formula & system & functional & remark & distance from O to the nearest host atom [Å] & coordination number of O \\
\hline
an extra O atom in amorphous Ni50Zr50 & mean over cells, at the most stable site & r2SCAN meta-GGA & a most stable site has a host atom moved to another place, and a lower one may have been missed; a learned potential made the glass & 2.20 & 5.3 \\